When the gas-phase dissociative ionization e⁻ + BMe(OH) → B(OH) + CH3⁺ + 2 e⁻ is calculated with PBE0-D3(BJ)//ωB97X-D3(BJ) (remark: not checked against measurements), the thermochemical onset at 0 K is 12.61 eV.
When [Cr(C2H6O7P2)(H2O)4]+ in water (octahedral, quartet, ligand bound by 2 phosphoryl O, protonated at alcohol O and phosphoryl O ×2; ligand, in any protonation state: 1-hydroxyethane-1,1-diphosphonate) is calculated with ωB97M-V/SMD//B3LYP-D4 with no outer waters, the IAO charge on Cr is 1.56 e, the intrinsic atomic orbital charge on the 1-hydroxyethane-1,1-diphosphonate ligand is -1.28 e, the mean IAO charge of the aqua ligands is 0.18 e, the q_IAO(most positive H) is 0.449 e and the spin population on Cr is 2.90.
When Ta substituting for Ti in amorphous Ti47N33O20 (avg. over sites) is calculated with PBEsol on r²SCAN geometries (remark: not checked against measurements; a learned potential made the glass), the site-substitution energy against elemental bulk Ta and Ti is 1.22 eV.
We ran HSE06 on W at an interstitial site (W_i) in GaN (net spin moment: 0 μB for charge +4, 1 μB for charge +3, metastable defect configuration for charge +4) (remark: such energies were too low in their lab check) and found that its vertical transition energy for radiative electron capture, initial charge state +4 is 1.64 eV, its vertical optical ionization energy, electron to the conduction band, initial charge state +3 is 2.97 eV, its vertical emission energy for radiative hole capture at charge state +3 is 0.24 eV and its vertical photoionisation energy for hole release from charge state +4 is 1.57 eV.
When the Cl-Sb pair (Cl_i–Sb_Si) in Si (net spin moment: 1 μB for charge +1, 0 μB for charge 0, metastable defect configuration for charge +1) is calculated with r2SCAN (remark: it has rearranged away from the named sites; one charge is never the lowest (negative U); the pair isn't bound at some charges), the mass-weighted structural difference ΔQ = (Σ m_i ΔR_i²)^½ between charge states +1 and 0 is 3.43 amu^½ Å and the peak atomic displacement for the +1/0 charge-state pair is 0.37 Å.
We ran scalar-relativistic r²SCAN on an isolated system of one neutral phosphorus atom and one neutral tungsten atom (energies in the center-of-mass system, collision at zero impact parameter, lowest state found) (remark: not checked against measurements; lacks spin-orbit coupling, which matters here) and found that its minimum interatomic separation R_min in a collision at 1 eV is 1.677 Å, its minimum interatomic separation R_min in a collision at 3 eV is 1.624 Å, its minimum interatomic separation R_min in a collision at 10 eV is 1.496 Å, its minimum interatomic separation R_min in a collision at 30 eV is 1.303 Å, its minimum interatomic separation R_min in a collision at 100 eV is 1.041 Å and its minimum interatomic separation R_min in a collision at 300 eV is 0.806 Å.
We ran ωB97M-V//ωB97X-D3(BJ) on the gas-phase ion-pair formation e⁻ + Ru(allyl)2(CO)2 → Ru(allyl)(CO)2⁻ + allyl⁺ + e⁻ (remark: not checked against measurements) and found that its thermochemical onset at 0 K is 8.86 eV.
When the reaction HCl(g) → HCl(surface, split or whole) on hydroxylated wurtzite ZnO(0001), with 5.6 bridging OH per nm², after adsorbing 1.8 HCl per nm² (1.08 nm² cell) is calculated with HSE06//r²SCAN+rVV10 (remark: not checked against measurements; a rebuilt layer, which a real surface needn't reach; the polar slab has an unscreened field), the mean differential reaction energy over the range from zero to this coverage is -2.21 eV and the average reaction energy from 0.9 per nm² to this coverage is -2.13 eV.
When the bimolecular gas-phase abstraction step OH + Si(CH3)4 → H2O + Si(CH2)(CH3)3 is calculated with ωB97X-D3(BJ), the reaction entropy change ΔS at 298 K and a pressure of 1 bar is 38.0 J/(mol K) and the ZPE contribution to the enthalpy of reaction is -2.8 kJ/mol.
When Co(CO)3(NO) adsorbed on a-Si3N4 surface bearing 4.3 NH2 groups and 4.3 NH groups per nm² (supercell area of 1.16 nm²) is calculated with r²SCAN+rVV10 (remark: one patch of a glass that a learned potential made; the reference surface relaxed to a lower form; the slab has a lower form), the change in the cell's dipole moment on adsorption (positive if its positive end points outward) is -0.14 e Å, the ZPVE contribution to the adsorption energy is 0.02 eV and the harmonic-limit adsorption entropy at 250 °C, 1 bar is -169 J/(mol K).
When the first intermediate in the aqueous cleavage of the Si-N bond of Si(NH2)F2-N(SiH3)2 (a cluster model of silicon nitride) by acid hydrolysis with H3O⁺ (3 further explicit waters, etchant at 1 mol/L, associative path; at this point: adduct) is calculated with ωB97M-V/SMD//B3LYP-D4, the Si-N WBO (bond to leaving group) is 0.79, the central Si atomic charge (IAO) is 1.93 e, the IAO partial charge of the leaving nitrogen atom is -1.32 e and the bond order (Wiberg) of the new Si–O linkage is 0.61.
When gaseous AlEt2Cl⁻ (doublet, anion of: chlorodiethylaluminium) is calculated with ωB97X-D3(BJ), the centre-to-ligand Al–C distance is 2.005 Å, the aluminum–chlorine distance is 2.247 Å, the angle between two Al–C bonds is 111 deg and the C-Al-Cl bond angle is 106 deg.
We ran LAK on r²SCAN geometries on an H atom (neighbours In at 1.95 Å (which has 5 O), In at 2.02 Å (6 O); nearest O at 2.57 and 2.63 Å) at an O vacancy holding one H (charge +1; as H on metal; the missing O was bonded to 3 In and 1 Zn; nearest metals In at 2.1 Å, In at 2.1 Å, In at 2.5 Å, Zn at 2.7 Å and Ga at 3.1 Å) in amorphous InGaZnO4 (cooled at 3 K/ps) (remark: such values missed their lab check, which had only other elements; a learned potential made the glass) and found that its ²H quadrupole coupling constant C_Q is 0.051 MHz and its quadrupolar asymmetry parameter η_Q is 0.11.
We ran rev-vdW-DF2 on free-standing 2H-MoTe2 monolayer with O replacing one Te atom and a neighbouring Te atom missing from the same plane (remark: not checked against measurements) and found that its association energy for neutral defects (energy released on pairing) is 0.07 eV.
We ran B3LYP-D4/C-PCM on transition state 3 for aqueous-phase rupture of the Si–N bond by H₂O with H3PO4 assistance in a SiH(OH)2-NHSiH3 cluster representing silicon nitride (3 further explicit waters, etchant at 1 mol/L, associative path; at this point: Si-N breaks) and found that its Si-N bond distance (bond to the leaving group) is 2.489 Å and its absolute value of the imaginary frequency is 143 1/cm.
When one impact of a neutral 15 eV He atom on clean W(100) (normal impact, in-plane distance from the aim point 0.81 Å for outermost-layer W and 1.67 Å for W at depth 1.5 Å, sample at 0 K, depths referenced to the topmost host atom, negative outward) is calculated with r²SCAN molecular dynamics (remark: one trajectory, not a mean), the ΔE_pot(t = 76.4 fs) is 0.51 eV.
We ran harmonic transition-state theory on rev-vdW-DF2 on *CH3C(CH2)OH → *CH3C(CH)OH + *H on the Ni/Si-terminated NiSi(111) facet (remark: this method missed its lab check on barriers) and found that its log10 of the forward rate constant in s⁻¹ at 200 °C is 0.8, its log10 of the forward rate constant in s⁻¹ at 300 °C is 3.3, its log10 of the forward rate constant in s⁻¹ at 400 °C is 5.0, its log10 of the site-normalized backward rate constant in s⁻¹ at unit coverages, 300 °C is 2.2 and its log10 of the reactive sticking coefficient at 300 °C is -0.5.
When a bilayer of α-In2Se3 (fourfold side down) in AbBcA CbBaC stacking (stacking order: bottom → top, anions: uppercase) is calculated with HSE06-D3(BJ) on r²SCAN+rVV10 geometries (remark: not checked against measurements; a layer's own planes slip at some shifts, so it may keep its form only by symmetry), the potential step (top vacuum minus bottom vacuum) is -2779.4 mV.
When the (2 1 -1) surface of MoSi2 (C11b structure, unreconstructed, vicinal to (110), third lowest-energy edge termination in PBEsol at midway chemical potentials, whose least coordinated atom is Mo with 5 neighbours, with 1 fewer Si atom per period than the crystal and its terraces would have) is calculated with PBEsol (remark: not checked against measurements), the surface energy γ (chemical potentials midway between the pure elements' limits) is 3.24 J/m2.
We ran ωB97M-V//ωB97X-D3(BJ) on gaseous CoBr2 (name: cobalt dibromide) (remark: not checked against measurements; a ground state's spin is unsure) and found that its IE_ad is 10.45 eV.
When missing O atom near the interface of amorphous HfO2 with amorphous InGaZn4O7 (2.9 Å into the amorphous InGaZn4O7 from interface 2, total charge 0, reaction: the O vacancy + H2 → 2 H on its cations) is calculated with r2SCAN (remark: one path at one site in one model; not checked against measurements), the transition-state energy relative to the isolated neutral site and gas-phase H2 is 1.04 eV and the relative energy of the final state (zero: separated neutral site and H2 gas molecule) is -0.39 eV.
When the gas-phase dissociative electron attachment e⁻ + Ti(NMe2)(OH) → Ti(NMe2) + OH⁻ is calculated with PBE0-D3(BJ)//ωB97X-D3(BJ) (remark: not checked against measurements; a ground state's spin is unsure), the thermochemical onset at 0 K is 3.51 eV.
When Al0.75Sc0.25N:Ga (16.7 cat%), layered hexagonal structure with the layers fixed flat (+3% biaxial strain relative to the wurtzite phase's (0001) plane, one Al28Sc12Ga8N48 SQS cell) is calculated with PBEsol (remark: not checked against measurements), the unit-cell dimension a is 3.329 Å and the c-axis length is 4.404 Å.
We ran r²SCAN with spin–orbit coupling + Boltzmann transport with a constant mean free path on rhombohedral Li2BaMg2Ge2 [R-3m] (crystal structure from r2SCAN) (remark: the same calculation in r2SCAN missed its lab check; its Fermi surface is small, so slight doping could change this greatly) and found that its Hall carrier concentration n_H at 295 K (from the magnitude of the mean R_H) is 0.0608 ×10²² cm⁻³ and its Hall mobility per nm of mean free path at 295 K is 3.44 cm²/Vs.
We ran rev-vdW-DF2 on one Mg atom filling a single Al vacancy 4.1 Å beneath the Al/Co-terminated (110) facet of CoAl and found that its h_Mg above the clean-surface top atomic plane is -4.11 Å, its off-centre displacement of the magnesium atom is 0.01 Å, its shortest Mg–Co distance is 2.50 Å, its shortest Mg–Al distance is 2.83 Å, its net Bader charge of Mg is 1.49 e and its maximum displacement of the host atoms is 0.08 Å.
When the reaction MoF6 → MoF5* + F* (with one of the surface's O pulled off it and onto the Mo in the product's settled form) on amorphous Ta2O5 surface with an OH density of 4.7 nm⁻² (supercell area of 1.27 nm²) is calculated with optB88-vdW//r²SCAN+rVV10 (remark: r2SCAN+rVV10 missed its lab check on barriers; one patch of a glass that a learned potential made; the slab has a lower form), the transition-state energy referenced to the reactants at infinite separation is -0.95 eV.
When C54 TiSi2(001) with one adsorbed O atom per cell (157 Å² surface cell, with a the shortest axis and c the longest) is calculated with PBEsol + Boltzmann transport (remark: the same calculation in r2SCAN missed its lab check on pure metals; the bare face reconstructs in this cell), the complement of the specularity parameter, 1 - p (0 for specular scattering) is 0.536, the direction-averaged (ρ − ρ_bulk)·d per surface of a thick film is 8.84 μΩ cm nm, the one surface's contribution to (ρ − ρ_0)d in a thick film with current along [100] is 8.91 μΩ cm nm, the one surface's contribution to (ρ − ρ_0)d in a thick film with current along [010] is 8.78 μΩ cm nm, the σ_diff per defect is 45.6 Å² and the Δ(ρd) at 1 defect/nm², relative to the clean surface is 7.52 μΩ cm nm.
We ran PBEsol on perovskite SrTiO3 with 1 Zr for Ti in 4 formula units ((001) film at +2% biaxial strain, space group P1, pseudocubic axes a ≤ b, single domain at 0 K and fixed strain) (remark: the same calculation in r2SCAN+rVV10 missed its lab check; for one orientation of the dopants; the cell is polar, so this may be a frozen ferroelectric's response; omits the quantum motion that keeps real SrTiO3 non-polar) and found that its static relative permittivity ε_r (lowest principal value) is 51.1, its second-largest principal static dielectric constant is 65.8 and its static dielectric constant ε_s (largest principal component) is 69.5.
When antipolar orthorhombic Pbca HfO2 with a strontium cation fraction of 3.12% and a compensating oxygen-vacancy concentration of 1.56% of O sites (in-plane cell vectors of the polar phase's (001) plane scaled by -1% biaxial strain, own orientation of lowest energy, one special quasi-random Hf31SrO63 cell) is calculated with PBEsol (remark: not checked against measurements), the energy referenced to the polar Pca21 film is -20.8 meV per formula unit.
When a Si atom (bonded to N of the surface) of reacted SiCl4 (split into Si (on N) and 4 × Cl (on Ta)) on distorted form of the adsorbate-free c-TaN(100) surface (areal coverage of 0.65 per square nanometer) is calculated with r²SCAN on r²SCAN+rVV10 geometries (remark: the thin slab distorts; the surface is metastable, as it has a lower form; other products may be lower), the atoms-in-molecules (AIM) charge on Si in the ground state is 1.42 e, the QTAIM charge of Si in the presence of the core hole, including the hole's charge is 1.21 e and the ΔN_Bader of the adsorbate (core-hole state minus ground state, overestimates charge transfer) is 0.84.
When the breaking of the B-O bond of [B(OH)3-OH]⁻ with HF as the aqueous etchant (with 3 extra water molecules treated explicitly, 1 mol L⁻¹ etchant, via a dissociative pathway) is calculated with PBE0-D3(BJ)/SMD//B3LYP-D4 (remark: this method missed its lab check), the G(reactant complex) − G(separated reactants) at 25 °C is -0.4 kJ/mol, the Gibbs energy of the first transition state relative to the separated reactants (B-O breaks, 25 °C) is 6.5 kJ/mol, the Gibbs energy of the reaction intermediate referenced to the infinitely separated reactants (after bond scission, with no group in its place, 25 °C) is -33.6 kJ/mol, the relative free energy of TS2 at 25 °C (B-F bond formation, separated reactants taken as zero) is 1.2 kJ/mol and the product-complex free energy at 25 °C, referenced to the free reactants is -25.7 kJ/mol.
We ran scalar-relativistic r²SCAN on an isolated system of one neutral hydrogen atom and one neutral osmium atom (lowest-energy state found, μ > 0 for Os(δ+) polarity) and found that its electric dipole moment μ(r = 1.3 Å) is 1.09 D.